At the PBE0@PBE level, In₃GaSe₄ (indium gallium selenide) (space group P3m1) shows a calculated minimum direct energy gap of 1.681 eV.
At the evGW0@r²SCAN level, PbZnTe₂ (lead zinc telluride) (space group R3m) (under biaxial strain of +2% in the (0001) plane) shows a calculated E_g of 1.21 eV.
At the PET-OMat-S (machine-learned potential) level, SbB₃N₄ (space group Cm) shows a minimum optical phonon frequency ω_min at the Γ point (imaginary modes negative) of 154.2 cm^-1.
According to MACE-MPA-0 (machine-learned potential), YSc₂S₃ (yttrium scandium sulfide) (space group P3̄m1) has a minimum optical phonon frequency ω_min at the Γ point (imaginary modes negative) of 108.5 cm^-1.
According to PBEsol, M-type LuTaO4 (space group C2/c) (-1% biaxial strain in the (001) plane) has a directionally averaged hole effective mass (harmonic mean) of 1.766 m0, a strain energy of 2.247 meV per atom and a mean biaxial stress (tension positive) of -2.788 GPa.
At the optB88-vdW level, LiAg₂MoO₃F₃ (space group R3) shows a calculated E_g of 2.15 eV.
At the HSEsol level, LiO₂ (lithium oxide) (space group P4₂/mnm) shows an electronic density of states near the Fermi level (within about 0.2 eV) of 0.506 states/eV per atom and an energy relative to the Pnnm phase of 250.5 meV per atom.
According to r²SCAN+D3(BJ), Zr₂TiS₄Se₂ (space group P3m1) (+3% axial strain in the [112̄0] direction) has a strain energy of 7.298 meV per atom and a tension-positive uniaxial stress of 3.496 GPa.
According to PET-OMat-S (machine-learned potential), the Ag-Cu-In compound Ag₄CuIn₃ (space group P3m1) (remark: without LO-TO splitting) has a highest phonon wavenumber at q = 0 (without LO–TO splitting) of 186 cm^-1.
At the rev-vdW-DF2 level, W₃TiS₈ (tungsten titanium sulfide) (space group P6̄m2) shows an electronic density of states near the Fermi level (within about 0.4 eV) of 0.152 states/eV per atom.
At the PBEsol level, Ti7InN2 (space group Fm-3m) shows a VRH Poisson's ratio of 0.309, a polycrystalline longitudinal sound velocity of 6.968 km s⁻¹, a polycrystalline transverse sound velocity of 3.663 km s⁻¹ and a Debye temperature from elastic constants of 503.8 K.
According to LDA, TaNb₅C₆ (tantalum niobium carbide) (space group R32) has an electronic density of states near the Fermi level (within about 0.4 eV) of 0.432 states/eV per atom.
At the vdW-DF level, PdSnSe₃ (palladium tin selenide) (space group C2/m) shows a directionally averaged hole effective mass (harmonic mean) of 1.117 m0.
According to HSE06, Cs2CrF4 (space group I4/mmm) (remark: not the ground state) has a max. atomic spin moment m_s of 3.342 μB.
According to r2SCAN, CaGeSe₂O₈ (space group R3̄m) (lattice fixed to that of CaGeS₂O₈) has a nearest-neighbor distance averaged over all atoms of 1.748 Å and an average Se-site bond length (4 nearest neighbors) of 1.643 Å.
At the PBEsol+SOC level, K₂TaAlO₆ (potassium tantalum aluminum oxide) (space group P4/mmm) (33% unlike-species pairs, P4/mmm ordering) shows an energy relative to the Fm3̄m ordering of 30.77 meV per atom.
According to HSE06, MgZr₄N₅ (magnesium zirconium nitride) (space group I4/m) has a volume per atom of 11.6 Å³/atom.
At the HSE06 level, Mg₂Cd₅S₅Se₂ (space group R3m) shows a calculated E_g of 0.91 eV.
At the HSE06 level, TaPt₆Sb (tantalum platinum antimonide) (space group P4/mmm) (remark: without LO-TO splitting) shows a highest phonon wavenumber at q = 0 (without LO–TO splitting) of 178 cm^-1.
At the r²SCAN+D4 level, dry ice (CO₂) (P = 4 GPa) (remark: doubtful) shows a directionally averaged hole effective mass (harmonic mean) of 3.250 m0.
At the MACE-MPA-0 (machine-learned potential) level, W₃MoGe₂Si₆ (space group Pm) (+3% axial strain in the [010] direction) shows a volume per atom of 14.2 Å³/atom.
At the r2SCAN level, Ga₄N₃P (space group R3m) (P = 8 GPa) shows a ΔV/V_0 of -4.757 %.
At the PBEsol+U level, Mg3BeN2O (space group P4/mmm) shows a calculated E_g of 1.22 eV.
According to SOGGA, CeCoNiAs₂ (cerium cobalt nickel arsenide) (space group P4/nmm) has an electronic density of states near the Fermi level (within about 0.2 eV) of 0.760 states/eV per atom.